Simulation summary

compound; symmetry; case; measured; method; E_f [eV per atom]
KClO4; P4_12_12; spin-unpolarized; KClO4 (Pnma): formation enthalpy = -432.75 kJ/mol (298 K); DFT (r2SCAN); -0.7
HoScO2Br2; Amm2; -; -; r2SCAN+rVV10; -3.2
VTiMgO4; P4_122; -; -; r2SCAN+rVV10; -3.0
AlHfTaO6; P-1; -; -; DFT (PBE); -3.0
KAu3C4N4; R-3m; -; -; DFT (PBEsol); 0.2
TaGaO3; R3m; -; -; DFT (r2SCAN); -2.3
IrOF2; C2/c; -; -; DFT (r2SCAN); -1.2
AgRbPO4; Pccm; -; -; DFT (r2SCAN); -1.8
NbS2Br2; C2/m; -; -; r2SCAN+rVV10; -1.0
LuPbLiO4; Cc; -; -; DFT (r2SCAN); -2.2
BaTeO2F2; P3_121; -; -; DFT (PBE); -2.3
elpasolite InNaCs2F6; -; -; -; DFT (PBE); -2.7